DFT results

BeZn<sub>2</sub>CdTe<sub>4</sub> in P-42m / TM / volume: 27.8 A^3/atom